[SCAN+rVV10] PtIrMg4Si2 (P-6m2, hexagonal), on the lattice of Mg4IrPtAl2: DOS within ~0.2 eV of E_F = 0.150 states/eV per atom
[vdW-DF-cx] scandium monoselenide (F-43m, cubic): DOS within ~0.2 eV of E_F = 0.660 states/eV per atom, mean Fermi velocity ⟨v_F⟩ = 4.159 10⁵ m/s, relative energy E_rel (reference: P63/mmc structure) = 457.4 meV per atom
[PBEsol+SOC] Pd5MgAs (P4/mmm, tetragonal): DOS within ~0.2 eV of E_F = 0.392 states/eV per atom
[PBEsol+SOC] Re3N (P-6m2, hexagonal): DOS within ~0.2 eV of E_F = 0.441 states/eV per atom
[rev-vdW-DF2] AgZr2Lu2 (I4/mmm, tetragonal): DOS within ~0.2 eV of E_F = 1.231 states/eV per atom
[MS-B86bl] NiPtCo4 (P6/mmm, hexagonal), at 12 GPa: DOS within ~0.2 eV of E_F = 0.762 states/eV per atom, spin polarization near the Fermi level = -64.55 %, maximum local spin moment = 1.952 μ_B
[PBEsol+SOC] AlGa2Ti (I-4m2, tetragonal): DOS within ~0.2 eV of E_F = 0.368 states/eV per atom, mean Fermi velocity ⟨v_F⟩ = 5.428 10⁵ m/s
[DFT (PBEsol)] Al2PtHf6 (P-62m, hexagonal), at 2 GPa: DOS within ~0.2 eV of E_F = 0.844 states/eV per atom
[AM05] PbBeSb2 (I-42d, tetragonal), +2% biaxial strain in the (100) plane, other dimensions held: DOS within ~0.2 eV of E_F = 0.150 states/eV per atom, strain-induced change in total energy = 6.899 meV per atom, average in-plane stress (tensile positive) = 1.855 GPa
[DFT (PBEsol)] BiSnAu (P3m1, trigonal): DOS within ~0.2 eV of E_F = 0.463 states/eV per atom, mean Fermi velocity ⟨v_F⟩ = 10.76 10⁵ m/s
[DFT (PBEsol)] GaAg6 (C2/m, monoclinic): DOS within ~0.2 eV of E_F = 0.281 states/eV per atom, Voigt–Reuss–Hill shear modulus = 29.13 GPa, Young's modulus (Voigt–Reuss–Hill average) = 80.57 GPa, isotropic Poisson ratio (VRH) = 0.383, longitudinal wave speed c_L in a polycrystal = 3.862 km s⁻¹, transverse acoustic velocity v_T in polycrystalline form = 1.682 km s⁻¹
[r2SCAN-L] AgMgSr4 (P4/mmm, tetragonal): DOS within ~0.2 eV of E_F = 1.097 states/eV per atom
[optB86b-vdW] InWTi2 (P4/mmm, tetragonal), +3% uniaxial strain along [110]: DOS within ~0.2 eV of E_F = 0.671 states/eV per atom, mean Fermi velocity ⟨v_F⟩ = 3.232 10⁵ m/s, strain-induced change in total energy = 9.149 meV per atom, σ (uniaxial, tension positive) = 5.759 GPa
[HISS] AlLa3O (Pm-3m, cubic) (remark: doubtful): DOS within ~0.2 eV of E_F = 0.388 states/eV per atom
[hybrid DFT (HSE06)] CuRu2NbW2 (P4mm, tetragonal): DOS within ~0.2 eV of E_F = 0.731 states/eV per atom
[optB88-vdW] Cu3Ir (Pmm2, orthorhombic): DOS within ~0.2 eV of E_F = 0.685 states/eV per atom